DFT results

We ran r²SCAN+rVV10 on a (1 1 2)-oriented surface of CuAl3PN5 (P-42_1m, #113) (remark: may be polar) and found that its surface energy is 2.9 J m⁻².
We ran r²SCAN+U+rVV10 on a (1 0 0)-oriented surface of LiCuO2 (P2_1/c, #14) and found that its surface energy is 1.1 J m⁻².
When a (20-21)-oriented surface of Hf10Ga7 (P-31m, #162) is calculated with DFT-r2SCAN, the surface energy is 1.9 J m⁻².
We ran DFT-r2SCAN on a (10-10)-oriented surface of Ta3C (P6_3/mmc, #194) and found that its surface energy is 2.5 J m⁻².
We ran DFT-r2SCAN on a (1 1 0)-oriented surface of Mn8Co13Sb8 (F-43m, #216) and found that its surface energy is 1.4 J m⁻².
We ran DFT-r2SCAN on a (10-10)-oriented surface of BaPbSi3O9 (P-6c2, #188) (remark: may be polar) and found that its surface energy is 1.1 J m⁻².
When the (130) surface of Zn5TeS4 (I-4) is calculated with DFT-r2SCAN, the surface energy is 0.6 J m⁻².
We ran r²SCAN+rVV10 on a (12-32)-oriented surface of Zr2Be17 (R-3m, #166) and found that its surface energy is 2.9 J m⁻².
We ran DFT-r2SCAN on a (0 1 1)-oriented surface of MnP-type tungsten monophosphide (Pnma, #62) and found that its surface energy is 1.7 J m⁻².
We ran DFT-r2SCAN on a (1 -1 0)-oriented surface of Sr32Ge8N31Cl (P1, #1) (remark: may be polar) and found that its surface energy is 0.7 J m⁻².
We ran DFT-r2SCAN on the (001) surface of Na4Zn3Se5 (Pnma) and found that its surface energy is 0.4 J m⁻².
When a (2 1 1)-oriented surface of Ag3CdO4 (P-43n, #218) is calculated with DFT-r2SCAN, the surface energy is 0.7 J m⁻².
When a (1 1 0)-oriented surface of K3Al5Te8 (C2, #5) is calculated with r²SCAN+rVV10, the surface energy is 0.3 J m⁻².
When a (2 1 1)-oriented surface of Th2PaP4 (I-42d, #122) is calculated with DFT-r2SCAN, the surface energy is 1.2 J m⁻².
We ran r²SCAN+rVV10 on a (01-15)-oriented surface of SrLa2O4 (R-3m, #166) and found that its surface energy is 0.8 J m⁻².
When the (110) surface of MgAuGa (F-43m) is calculated with DFT-r2SCAN, the surface energy is 0.9 J m⁻².
When the (010) surface of wurtzite-derived Zn2SbN3 (Cmc21) is calculated with r²SCAN+rVV10, the surface energy is 1.5 J m⁻².
We ran r²SCAN+U+rVV10 on the (021) surface of CuSO4 (Pnma) and found that its surface energy is 0.7 J m⁻².
We ran DFT-r2SCAN on the (0001) surface of Ho3CuSiSe7 (P63) (remark: may be polar) and found that its surface energy is 0.7 J m⁻².
When a (1 1 6)-oriented surface of V5W3Re10Al2 (I4/mmm, #139) is calculated with DFT-r2SCAN, the surface energy is 3.7 J m⁻².
We ran DFT-r2SCAN on a (1 0 5)-oriented surface of Sc4Ag3Zn3 (P4/mmm, #123) and found that its surface energy is 1.3 J m⁻².
We ran DFT-r2SCAN on a (1 1 -1)-oriented surface of Sc6C4O (C2/m, #12) and found that its surface energy is 1.5 J m⁻².
When the (11-20) surface of RhGaAl2 (P63/mmc) is calculated with DFT-r2SCAN, the surface energy is 1.1 J m⁻².
When a (0 1 1)-oriented surface of LaI2Cl (Cmcm, #63) is calculated with r²SCAN+rVV10 (remark: perhaps lowered by a distortion), the surface energy is 0.2 J m⁻².
When a (11-20)-oriented surface of CsCuTe (R-3, #148) is calculated with DFT-r2SCAN (remark: perhaps lowered by a distortion), the surface energy is 0.2 J m⁻².
When a (10-16)-oriented surface of Sc3Hf2B4N3 (P6_3mc, #186) is calculated with DFT-PBEsol, the surface energy is 2.8 J m⁻².
When a (0 0 1)-oriented surface of CuMg23Cd7GaO32 (Cm, #8) is calculated with DFT-r2SCAN (remark: may be polar), the surface energy is 1.5 J m⁻².
When a (0 0 1)-oriented surface of LaIr2Si2 (I4/mmm, #139) is calculated with DFT-r2SCAN, the surface energy is 1.4 J m⁻².
When a (1 1 1)-oriented surface of ordered HfGa0.5Al0.5 (P4/mmm, #123) is calculated with DFT-r2SCAN, the surface energy is 1.6 J m⁻².
We ran DFT-r2SCAN on a (1 1 0)-oriented surface of LaAcCoAlO6 (F-43m, #216) (spin-restricted) and found that its surface energy is 1.7 J m⁻².
When a (1 1 2)-oriented surface of Ga4SnSb2Te (I-42m, #121) is calculated with r²SCAN+rVV10 (remark: may be polar), the surface energy is 0.7 J m⁻².
When a (11-20)-oriented surface of ScNi4Si (P6_3/mmc, #194) (spin-restricted) is calculated with DFT-r2SCAN, the surface energy is 2.0 J m⁻².